crystal, space group, theory, result
trigonal O2Pr2S, P-3m1, r²SCAN, Pr-projected ⟨ωph⟩ 142 1/cm; O-projected ⟨ωph⟩ 381 1/cm; S-projected ⟨ωph⟩ 225 1/cm
NiTaO4, P2/c, r²SCAN+U, Ni-projected ⟨ωph⟩ 290 1/cm; Ta-projected ⟨ωph⟩ 160 1/cm; O-projected ⟨ωph⟩ 455 1/cm